Computed values

Task: estimate the MS1 result for AlInCu (Ima2).
Answer: average DOS within approximately ±0.4 eV of the Fermi level 0.341 states/eV per atom

Task: estimate the GGA-PBEsol result for Cd on the Cu site in Mg3Y3PdCuGa (P-6) (doped with 16.7% cadmium).
Answer: average DOS within approximately ±0.4 eV of the Fermi level 0.718 states/eV per atom

Task: estimate the r2SCAN meta-GGA result for a neutral Al-on-Co antisite (site 1 of 3) in IrCo5Al2 (Amm2) (32-atom cell).
Answer: average DOS within approximately ±0.4 eV of the Fermi level 0.637 states/eV per atom, degree of spin polarisation around EF -50.73 %, total spin magnetic moment of the cell 31.77 Bohr magnetons and largest atomic spin magnetic moment 2.141 Bohr magnetons

Task: estimate the r2SCAN meta-GGA result for NiAs-type titanium(II) sulfide.
Answer: average DOS within approximately ±0.4 eV of the Fermi level 0.612 states/eV per atom

Task: estimate the GGA-PBEsol result for Sn substituting for Fe in Co2FeSi (Fm-3m) (25% Sn).
Answer: average DOS within approximately ±0.4 eV of the Fermi level 0.924 states/eV per atom, degree of spin polarisation around EF -55.77 %, total spin magnetic moment of the cell 17.19 Bohr magnetons and largest atomic spin magnetic moment 2.813 Bohr magnetons

Q: What does r²SCAN+SOC give for the neutral W vacancy (site 1 of 2) in TiNbW4N6 (Pmm2) (48-atom simulation cell)?
A: The average DOS within approximately ±0.4 eV of the Fermi level is 0.289 states/eV per atom.

Task: estimate the HSE06 hybrid DFT result for Cl on the S site (site 2 of 2) in Y4AgSeS2 (P2/m) (substitution level 1/8).
Answer: average DOS within approximately ±0.4 eV of the Fermi level 0.454 states/eV per atom

Task: estimate the GGA-PBEsol result for Sr3Mn2FeO9 (P3m1).
Answer: average DOS within approximately ±0.4 eV of the Fermi level 0.270 states/eV per atom, degree of spin polarisation around EF 32.18 % and largest atomic spin magnetic moment 2.740 Bohr magnetons

Task: estimate the r²SCAN+SOC result for Be on the Si site in YSi2 (yttrium disilicide) (P6/mmm) (substitution level 1/16).
Answer: average DOS within approximately ±0.4 eV of the Fermi level 0.485 states/eV per atom

Q: What does r²SCAN+rVV10+SOC give for a neutral Ag-on-Au antisite defect (site 3 of 3) in La2Au4AgGe3 (P-4m2) (30-atom simulation cell)?
A: The average DOS within approximately ±0.4 eV of the Fermi level is 0.406 states/eV per atom.

Q: What does GGA-PBEsol give for CdSnS2 (P4/mmm)?
A: The average DOS within approximately ±0.4 eV of the Fermi level is 0.161 states/eV per atom.

Q: What does HSE06 hybrid DFT give for Cu on the Au site in Au3In4 (I-43d) (substitution level 1/12) (remark: doubtful)?
A: The average DOS within approximately ±0.4 eV of the Fermi level is 0.246 states/eV per atom.

Task: estimate the r2SCAN meta-GGA result for Pb on the Sc site in cubic scandium mononitride (substitution level 1/16).
Answer: average DOS within approximately ±0.4 eV of the Fermi level 0.142 states/eV per atom

Q: What does GGA-PBEsol give for a neutral Mo-on-Sb antisite defect in HfMoSb (I4/mmm) (30-atom simulation cell)?
A: The average DOS within approximately ±0.4 eV of the Fermi level is 0.522 states/eV per atom.

Q: What does r²SCAN+rVV10 give for Co2RuNiCu3 (Fmm2)?
A: The average DOS within approximately ±0.4 eV of the Fermi level is 0.842 states/eV per atom, the degree of spin polarisation around EF is -37.67 % and the largest atomic spin magnetic moment is 2.024 Bohr magnetons.

Task: estimate the DFT-LDA result for the neutral Rh vacancy (4-fold site) in Mg4Rh7As6 (Im-3m) (34-atom simulation cell).
Answer: average DOS within approximately ±0.4 eV of the Fermi level 0.365 states/eV per atom

Task: estimate the HSE06 hybrid DFT result for PdCu19 (P4/mmm).
Answer: average DOS within approximately ±0.4 eV of the Fermi level 0.227 states/eV per atom

Task: estimate the SOGGA result for Hf3TiPd2 (P4mm).
Answer: average DOS within approximately ±0.4 eV of the Fermi level 0.725 states/eV per atom

Q: What does r²SCAN+rVV10 give for Cl on the Se site (next to 2 Ir and 1 Ni) in IrNiSe4 (C2/m) (substitution level 1/24)?
A: The average DOS within approximately ±0.4 eV of the Fermi level is 0.397 states/eV per atom.

Task: estimate the r2SCAN meta-GGA result for the neutral Zr vacancy in rock-salt zirconium mononitride (32-atom simulation cell).
Answer: average DOS within approximately ±0.4 eV of the Fermi level 0.313 states/eV per atom

Task: estimate the GGA-PBEsol result for Ru2Ni3Cu2 (R3m).
Answer: average DOS within approximately ±0.4 eV of the Fermi level 1.253 states/eV per atom, degree of spin polarisation around EF -12.27 % and largest atomic spin magnetic moment 0.354 Bohr magnetons

Q: What does GGA-PBEsol give for a neutral Au vacancy in Ca3Mg2Au3 (P63/mcm) (32-atom cell)?
A: The average DOS within approximately ±0.4 eV of the Fermi level is 0.562 states/eV per atom.

Q: What does GGA-PBEsol give for Te on the Al site in NiAl2O4 (nickel aluminum oxide) (I41/amd) (substitution level 1/8)?
A: The average DOS within approximately ±0.4 eV of the Fermi level is 0.378 states/eV per atom, the degree of spin polarisation around EF is -99.18 %, the total spin magnetic moment of the cell is 7 Bohr magnetons and the largest atomic spin magnetic moment is 1.458 Bohr magnetons.

Task: estimate the v2-sregTM result for TaMo2ReSe8 (Pmm2).
Answer: average DOS within approximately ±0.4 eV of the Fermi level 0.424 states/eV per atom, degree of spin polarisation around EF 2.74 % and largest atomic spin magnetic moment 0.221 Bohr magnetons

Task: estimate the rev-vdW-DF2 result for Sr2Cu3Al6 (P-62m) (remark: doubtful).
Answer: average DOS within approximately ±0.4 eV of the Fermi level 0.424 states/eV per atom

Q: What does HISS give for P on the B site (site 2 of 3) in Mg2Al3B10 (P6/mmm) (doped with 2.5% phosphorus)?
A: The average DOS within approximately ±0.4 eV of the Fermi level is 0.079 states/eV per atom.

Q: What does OFR2 give for Fe6Si (R-3m)?
A: The average DOS within approximately ±0.4 eV of the Fermi level is 0.753 states/eV per atom, the degree of spin polarisation around EF is -13.06 % and the largest atomic spin magnetic moment is 2.401 Bohr magnetons.

Q: What does DFT-LDA give for Cu on the Co site in Ti2Co2NiSi4 (P-3m1) (doped with 25% copper) (remark: doubtful: the average over energy may be far from the value at the Fermi level itself, and can even change the other way)?
A: The average DOS within approximately ±0.4 eV of the Fermi level is 0.446 states/eV per atom.

Q: What does GGA-PBEsol give for Mg on the Ru site in B2 TiRu (substitution level 1/16)?
A: The average DOS within approximately ±0.4 eV of the Fermi level is 0.355 states/eV per atom.

Q: What does HSE06 hybrid DFT give for the neutral Ca vacancy in SrCaZn2Si2 (P-3m1) (24-atom simulation cell)?
A: The average DOS within approximately ±0.4 eV of the Fermi level is 0.315 states/eV per atom.

Task: estimate the BEEF-vdW result for Sr2NiCuP2 (P-6m2).
Answer: average DOS within approximately ±0.4 eV of the Fermi level 0.425 states/eV per atom

Task: estimate the TASK result for BaAlAsPO8 (P3m1).
Answer: average DOS within approximately ±0.4 eV of the Fermi level 0.532 states/eV per atom